Simulation summary

LaAg2GaSn (P4/nmm); DFT-r2SCAN; modulus of rigidity: 28.9 GPa; modulus of elasticity in tension: 77.2 GPa; Poisson's ratio (μ): 0.34; density: 7.89 g/cm3; modulus of hydrostatic compression: 78.5 GPa; A_U: 0.23
Y2Ge2O7 (P43212); DFT-r2SCAN; modulus of rigidity: 60.9 GPa; modulus of elasticity in tension: 161 GPa; Poisson's ratio (μ): 0.32; density: 5.02 g/cm3; modulus of hydrostatic compression: 147 GPa; A_U: 0.63
Sr3Sc2O5Se (P4/mmm); DFT-r2SCAN; modulus of rigidity: 42.9 GPa; modulus of elasticity in tension: 111 GPa; Poisson's ratio (μ): 0.30; density: 4.65 g/cm3; modulus of hydrostatic compression: 85.9 GPa; A_U: 1.0
C12H21N2NaS (P-1); r2SCAN+rVV10; modulus of rigidity: 5.3 GPa; modulus of elasticity in tension: 13.8 GPa; Poisson's ratio (μ): 0.30; density: 1.26 g/cm3; modulus of hydrostatic compression: 11.4 GPa; A_U: 1.1
Cs2Be2S3 (C2/c); r2SCAN+rVV10; modulus of rigidity: 7.5 GPa; modulus of elasticity in tension: 20.0 GPa; Poisson's ratio (μ): 0.33; density: 3.15 g/cm3; modulus of hydrostatic compression: 19.1 GPa; A_U: 3.4
CaIrZnGe2 (I-4m2); DFT-r2SCAN; modulus of rigidity: 37.8 GPa; modulus of elasticity in tension: 101 GPa; Poisson's ratio (μ): 0.33; density: 8.10 g/cm3; modulus of hydrostatic compression: 98.2 GPa; A_U: 0.45
Y2Pd9Sn (P4/mmm); DFT-r2SCAN; modulus of rigidity: 58.1 GPa; modulus of elasticity in tension: 154 GPa; Poisson's ratio (μ): 0.32; density: 10.3 g/cm3; modulus of hydrostatic compression: 146 GPa; A_U: 0.36
Ni8Rh (I4/mmm); DFT-r2SCAN; modulus of rigidity: 108 GPa; modulus of elasticity in tension: 280 GPa; Poisson's ratio (μ): 0.29; density: 9.63 g/cm3; modulus of hydrostatic compression: 222 GPa; A_U: 0.71
La5Si2Sb (I4/mcm); DFT-r2SCAN; modulus of rigidity: 24.9 GPa; modulus of elasticity in tension: 64.4 GPa; Poisson's ratio (μ): 0.29; density: 5.99 g/cm3; modulus of hydrostatic compression: 50.1 GPa; A_U: 0.35
LaMgIrO6 (P312); DFT-r2SCAN; modulus of rigidity: 42.8 GPa; modulus of elasticity in tension: 115 GPa; Poisson's ratio (μ): 0.34; density: 6.22 g/cm3; modulus of hydrostatic compression: 121 GPa; A_U: 0.75
Y2FeNiAl4 (Amm2); DFT-r2SCAN; modulus of rigidity: 53.6 GPa; modulus of elasticity in tension: 134 GPa; Poisson's ratio (μ): 0.25; density: 4.59 g/cm3; modulus of hydrostatic compression: 88.6 GPa; A_U: 0.60
Ti4Co2Al5 (P2/m); DFT-r2SCAN; modulus of rigidity: 83.7 GPa; modulus of elasticity in tension: 205 GPa; Poisson's ratio (μ): 0.23; density: 4.39 g/cm3; modulus of hydrostatic compression: 124 GPa; A_U: 0.14
NiCo3Cr8S16 (R3m); DFT-r2SCAN; modulus of rigidity: 36.1 GPa; modulus of elasticity in tension: 95.7 GPa; Poisson's ratio (μ): 0.32; density: 3.99 g/cm3; modulus of hydrostatic compression: 90.9 GPa; A_U: 0.86
(H3O)Al(H5O2)F5·2H2O (Pc); r2SCAN+rVV10; modulus of rigidity: 14.7 GPa; modulus of elasticity in tension: 38.8 GPa; Poisson's ratio (μ): 0.32; density: 1.96 g/cm3; modulus of hydrostatic compression: 35.1 GPa; A_U: 3.7
C10H18CaCl2N2O4 (P2_1/c); r2SCAN+rVV10; modulus of rigidity: 8.3 GPa; modulus of elasticity in tension: 22.1 GPa; Poisson's ratio (μ): 0.33; density: 1.65 g/cm3; modulus of hydrostatic compression: 21.5 GPa; A_U: 0.82
Sr3Al2O6 (I4/mmm); DFT-r2SCAN; modulus of rigidity: 75.8 GPa; modulus of elasticity in tension: 191 GPa; Poisson's ratio (μ): 0.26; density: 4.83 g/cm3; modulus of hydrostatic compression: 133 GPa; A_U: 1.4
Ba2CaMg16 (R3m); DFT-r2SCAN; modulus of rigidity: 19.5 GPa; modulus of elasticity in tension: 48.4 GPa; Poisson's ratio (μ): 0.24; density: 2.24 g/cm3; modulus of hydrostatic compression: 30.9 GPa; A_U: 0.12
Ca3Ga2N4 (C2/m); DFT-r2SCAN; modulus of rigidity: 66.8 GPa; modulus of elasticity in tension: 166 GPa; Poisson's ratio (μ): 0.25; density: 4.04 g/cm3; modulus of hydrostatic compression: 109 GPa; A_U: 0.44 [experiment: Ca3Ga2N4 (β, tetragonal): density = 4.195 g/cm³ (X-ray density)]
ScRu2 (Fd-3m); DFT-r2SCAN; modulus of rigidity: 44.1 GPa; modulus of elasticity in tension: 123 GPa; Poisson's ratio (μ): 0.40; density: 8.46 g/cm3; modulus of hydrostatic compression: 201 GPa; A_U: 1.9
RuOF2 (Immm); r2SCAN+rVV10; modulus of rigidity: 52.9 GPa; modulus of elasticity in tension: 132 GPa; Poisson's ratio (μ): 0.24; density: 5.40 g/cm3; modulus of hydrostatic compression: 49.0 GPa; A_U: 12
La3Al4Si6 (P-3m1); DFT-r2SCAN; modulus of rigidity: 42.8 GPa; modulus of elasticity in tension: 109 GPa; Poisson's ratio (μ): 0.27; density: 4.07 g/cm3; modulus of hydrostatic compression: 78.4 GPa; A_U: 0.53
W3Mo4 (I4/mmm); DFT-r2SCAN; modulus of rigidity: 142 GPa; modulus of elasticity in tension: 366 GPa; Poisson's ratio (μ): 0.29; density: 14.1 g/cm3; modulus of hydrostatic compression: 292 GPa; A_U: 0.12
Sc2NiZn3 (R-3m); DFT-r2SCAN; modulus of rigidity: 57.9 GPa; modulus of elasticity in tension: 147 GPa; Poisson's ratio (μ): 0.27; density: 6.09 g/cm3; modulus of hydrostatic compression: 106 GPa; A_U: 0.24
Rh3Al16 (Ccce); DFT-r2SCAN; modulus of rigidity: 58.9 GPa; modulus of elasticity in tension: 150 GPa; Poisson's ratio (μ): 0.27; density: 3.94 g/cm3; modulus of hydrostatic compression: 108 GPa; A_U: 0.56
LaPtAu4 (R3m); DFT-r2SCAN; modulus of rigidity: 34.0 GPa; modulus of elasticity in tension: 94.1 GPa; Poisson's ratio (μ): 0.38; density: 15.6 g/cm3; modulus of hydrostatic compression: 133 GPa; A_U: 1.2
LiCa2SiN3 (P2_1/c); DFT-r2SCAN; modulus of rigidity: 45.2 GPa; modulus of elasticity in tension: 114 GPa; Poisson's ratio (μ): 0.26; density: 2.96 g/cm3; modulus of hydrostatic compression: 67.1 GPa; A_U: 1.7
BaAuSbTe3 (P2_1/m); r2SCAN+rVV10; modulus of rigidity: 19.1 GPa; modulus of elasticity in tension: 48.5 GPa; Poisson's ratio (μ): 0.27; density: 7.06 g/cm3; modulus of hydrostatic compression: 34.2 GPa; A_U: 1.2
SrSn2Te3 (Immm); r2SCAN+rVV10; modulus of rigidity: 21.2 GPa; modulus of elasticity in tension: 54.5 GPa; Poisson's ratio (μ): 0.28; density: 5.80 g/cm3; modulus of hydrostatic compression: 42.1 GPa; A_U: 5.2
Y5CuAg4 (P4/mmm); DFT-r2SCAN; modulus of rigidity: 31.5 GPa; modulus of elasticity in tension: 82.5 GPa; Poisson's ratio (μ): 0.31; density: 6.72 g/cm3; modulus of hydrostatic compression: 72.7 GPa; A_U: 0.06
Sc6Ga2CN (Fm-3m); DFT-r2SCAN; modulus of rigidity: 94.7 GPa; modulus of elasticity in tension: 222 GPa; Poisson's ratio (μ): 0.17; density: 4.20 g/cm3; modulus of hydrostatic compression: 113 GPa; A_U: 0.03
HfGeSi (Cmcm); DFT-r2SCAN; modulus of rigidity: 86.7 GPa; modulus of elasticity in tension: 212 GPa; Poisson's ratio (μ): 0.22; density: 9.07 g/cm3; modulus of hydrostatic compression: 124 GPa; A_U: 0.29
ScPd2Al2 (C2/m); DFT-r2SCAN; modulus of rigidity: 55.3 GPa; modulus of elasticity in tension: 143 GPa; Poisson's ratio (μ): 0.29; density: 6.16 g/cm3; modulus of hydrostatic compression: 112 GPa; A_U: 0.37